Calculated properties

GaRhZr4 [I422, no. 97], neutral point defect O_i, 24-atom cell by r²SCAN => maximum host-atom displacement Δr_max 0.098 Å
H4MnO2Br2 [C2/m, no. 12], neutral point defect Mn_i, 36-atom cell by GGA-PBEsol (remark: not the ground state) => maximum host-atom displacement Δr_max 2.496 Å
Pd3ZnO6 [Cmmm], neutral Zn interstitial, 40-atom cell by r²SCAN => maximum host-atom displacement Δr_max 0.522 Å
TaVCSi [P-3m1, no. 164], neutral point defect Ta_i, 32-atom cell by r²SCAN => maximum host-atom displacement Δr_max 1.881 Å
HfSrP2 [R3m, no. 160], neutral point defect Li_i, 28-atom cell by r²SCAN => maximum host-atom displacement Δr_max 0.151 Å
Ag2Au10Ca [P-1, no. 2], neutral point defect Ag_i, 26-atom cell by r²SCAN => maximum host-atom displacement Δr_max 2.163 Å
Bi2PbPo4 [R-3m, no. 166], neutral point defect Bi_i, 28-atom cell by r2SCAN+rVV10 => maximum host-atom displacement Δr_max 0.371 Å
GeSi5 [R3, no. 146], neutral point defect H_i, 48-atom cell by r²SCAN => maximum host-atom displacement Δr_max 0.450 Å